1. Mo4Co3Si5 (#38): r2SCAN, quasi-harmonic to first order αV/3 at 300 K (r2SCAN) 7.9 10⁻⁶/K, mean αL (r²SCAN, 300–1000 K) 8.7 10⁻⁶/K, mode-averaged Grüneisen parameter at 300 K calculated with the r²SCAN functional 2.05, thermal pressure coefficient αK_T at 300 K calculated with r²SCAN 6.11 MPa/K
2. BaO (baria) (#216): r2SCAN, quasi-harmonic to first order αV/3 at 300 K (r2SCAN) 4.2 10⁻⁶/K, mean αL (r²SCAN, 300–1000 K) 5.1 10⁻⁶/K, mode-averaged Grüneisen parameter at 300 K calculated with the r²SCAN functional 0.45, thermal pressure coefficient αK_T at 300 K calculated with r²SCAN 0.65 MPa/K; vs measured: BaO (Fm-3m): linear thermal expansion coefficient = 12.8 10⁻⁶/K, Grüneisen parameter = 1.56